First-principles data

* NbRhSi (012) (Pnma): r2SCAN+rVV10 workfunction 4.41 eV
* SrPd2Bi2 (013) (P21/m): r2SCAN+rVV10 workfunction 3.91 eV
* ordered Zr0.25Ti0.75 (21-31) (P63/mmc): r2SCAN meta-GGA workfunction 3.58 eV
* V2B3 (Cmcm), (151) surface: r2SCAN meta-GGA workfunction 4.25 eV
* LaNiIn (10-10) (P-62m), no spin: r2SCAN meta-GGA workfunction 2.77 eV
* ScFeB4 (Pbam), (211) surface, no spin: r2SCAN meta-GGA workfunction 4.53 eV
* TaMo2 (101) (I4/mmm): r2SCAN+rVV10 workfunction 3.95 eV
* Y4AgS2 (Cmcm), (012) surface: r2SCAN meta-GGA workfunction 3.52 eV
* Tb2Ir2In (C2/c), (001) surface: r2SCAN meta-GGA workfunction 3.40 eV
* Hf2Sb2H (C2/m), (001) surface: r2SCAN meta-GGA workfunction 4.06 eV
* LaIr2Ge2 (111) (P4/nmm): r2SCAN+rVV10 workfunction 4.17 eV
* Ba2AlGe2 (120) (Ibam): r2SCAN meta-GGA workfunction 2.27 eV
* Ho2Al3Si2 (001) (C2/m): r2SCAN meta-GGA workfunction 3.81 eV
* Ni2NbSn (110) (Fm-3m), no spin: r2SCAN meta-GGA workfunction 4.62 eV
* Ta4AlGe (112) (I422): r2SCAN meta-GGA workfunction 4.08 eV
* TiPt7 (I4/mmm), (112) surface: r2SCAN meta-GGA workfunction 4.98 eV
* MnGaAl2 (111) (I4/mmm): r2SCAN meta-GGA workfunction 4.24 eV
* ordered Zr0.5Ti0.5Te2 (001) (P2/m): r2SCAN+rVV10 workfunction 5.05 eV
* A15 V3Co (321), no spin: r2SCAN meta-GGA workfunction 3.98 eV
* Pd2Bi (110) (I4/mmm): r2SCAN meta-GGA workfunction 4.38 eV
* Co5Ga (C2/m), (11-2) surface: r2SCAN meta-GGA workfunction 4.92 eV
* HfCuGa (10-13) (P63/mmc): r2SCAN meta-GGA workfunction 3.88 eV
* Mg4CdTl3 (P4/mmm), (103) surface: r2SCAN meta-GGA workfunction 3.82 eV
* Nb5Si3 (213) (I4/mcm): r2SCAN meta-GGA workfunction 4.13 eV
* Hf2Si (103) (I4/mcm): DFT-LDA workfunction 4.02 eV
* HfTi3N (31-2) (C2/m): r2SCAN meta-GGA workfunction 4.05 eV
* VCoSb (F-43m), (100) surface: r2SCAN meta-GGA workfunction 3.97 eV
* Co2HfAl (331) (Fm-3m): r2SCAN meta-GGA workfunction 3.86 eV
* Ti5Se4 (110) (I4/m): r2SCAN meta-GGA workfunction 3.58 eV
* Ti6ZnSb (210) (Pm-3): r2SCAN meta-GGA workfunction 3.91 eV
* Nb3B2 (P4/mbm), (210) surface: r2SCAN meta-GGA workfunction 4.39 eV [experimental value: Nb3B2 (P4/mbm): work function = 3.35 eV (extrapolated to 0 K from linear high-temperature dependence)]
* Dy3U2Ru4 (20-1) (C2/m): r2SCAN meta-GGA workfunction 2.88 eV